First-principles data

When a CoB (001)/Cu2ZnSiS4 (010) stack is calculated with r²SCAN+rVV10, the shortest interatomic distance across the interface is 2.02 Å and the interfacial dipole shift is 0.678 eV.
When a hexagonal C (0001)/PtS2 (0001) stack is calculated with r²SCAN+rVV10, the shortest interatomic distance across the interface is 3.38 Å and the interfacial dipole shift is -1.07 eV.
When a Nb (111)/BaMg2Sb2 (0001) stack is calculated with r²SCAN+rVV10, the shortest interatomic distance across the interface is 2.87 Å and the interfacial dipole shift is 0.668 eV.
When I-42d CaGeN2(001) on Fd-3m Si(100) is calculated with r²SCAN+rVV10, the shortest interatomic distance across the interface is 1.71 Å.
When a ferroelectric orthorhombic ZrO2 (210)/Si2N2O (100) stack, lattice match 3 is calculated with r²SCAN+rVV10, the shortest interatomic distance across the interface is 1.68 Å.
We ran r²SCAN+rVV10 on a NiSi (111)/Ba2PCl (0001) stack and found that its shortest interatomic distance across the interface is 2.21 Å and its interfacial dipole shift is 0.513 eV.
We ran r²SCAN+rVV10 on an Ag (111)/Tb2O2Te (103) stack and found that its shortest interatomic distance across the interface is 2.36 Å and its interfacial dipole shift is 0.952 eV.
When an Al (110)/ZrOS (110) stack is calculated with r²SCAN+rVV10, the shortest interatomic distance across the interface is 1.88 Å and the interfacial dipole shift is -0.0490 eV.
We ran r²SCAN+rVV10 on a Cu (111)/SrGeTeO6 (0001) stack and found that its shortest interatomic distance across the interface is 2.90 Å and its interfacial dipole shift is 0.956 eV.
When a Pt (110)/ZnAl2O4 (110) stack is calculated with r²SCAN+rVV10, the shortest interatomic distance across the interface is 2.05 Å and the interfacial dipole shift is -0.105 eV.
We ran r²SCAN+rVV10 on Fm-3m VN(100) on Fm-3m Cs2TeCl6(100) and found that its shortest interatomic distance across the interface is 2.80 Å and its interfacial dipole shift is 0.755 eV.
We ran r²SCAN+rVV10 on a WP2 (021)/MgH2 (110) stack, lattice match 3 and found that its shortest interatomic distance across the interface is 1.41 Å and its interfacial dipole shift is 1.85 eV.
We ran r²SCAN+rVV10 on a HoRh (110)/ZnGa2O4 (110) stack and found that its shortest interatomic distance across the interface is 2.07 Å and its interfacial dipole shift is -1.03 eV.
When a NbSi2 (10-10)/tetragonal HfO2 (101) stack is calculated with r²SCAN+rVV10, the shortest interatomic distance across the interface is 2.00 Å and the interfacial dipole shift is -0.463 eV.
We ran r²SCAN+rVV10 on a Ti3Al (0001)/CaPdF6 (01-12) stack and found that its shortest interatomic distance across the interface is 1.82 Å and its interfacial dipole shift is -2.25 eV.
We ran r²SCAN+rVV10 on P4/nmm ZrSiSe(001) on I4/mcm TlInTe2(110) and found that its shortest interatomic distance across the interface is 3.54 Å and its interfacial dipole shift is 0.351 eV.
When a WN (0001)/CuGaS2 (110) stack is calculated with r²SCAN+rVV10, the shortest interatomic distance across the interface is 2.32 Å and the interfacial dipole shift is 0.946 eV.
When Pnma SrCaSi(100) on Pn-3m SiC2N4(100), fit 2 is calculated with r²SCAN+rVV10, the shortest interatomic distance across the interface is 2.24 Å and the interfacial dipole shift is -1.55 eV.
We ran r²SCAN+rVV10 on a Sr2Ge (001)/trigonal GeO2 (10-10) stack and found that its shortest interatomic distance across the interface is 2.35 Å.
When a Li (100)/tetragonal ZrO2 (001) stack, lattice match 4 is calculated with r²SCAN+rVV10, the shortest interatomic distance across the interface is 1.80 Å and the interfacial dipole shift is -0.881 eV.
We ran r²SCAN+rVV10 on an YSe (100)/Lu2Si2O7 (110) stack and found that its shortest interatomic distance across the interface is 2.35 Å and its interfacial dipole shift is 0.182 eV.
We ran r²SCAN+rVV10 on a Si (111)/BAs (110) stack and found that its shortest interatomic distance across the interface is 2.05 Å.
When a SrO (100)/Sc4C3 (100) stack is calculated with r²SCAN+rVV10, the shortest interatomic distance across the interface is 2.08 Å.
We ran r²SCAN+rVV10 on a PtSe2 (0001)/La2SiO5 (10-1) stack and found that its shortest interatomic distance across the interface is 2.90 Å and its interfacial dipole shift is 0.156 eV.